Calculated properties

With BEEF-vdW, we obtain for Ti₃Mn₅In (space group Imm2) (remark: doubtful: it includes the strain energy of another functional's geometry) a formation energy from the elements of 0.0 eV per atom. Calculations on CaScMg₄Cu₄ (space group P1̄) with HSE12s yield a theoretical E_gap of 0.0 eV.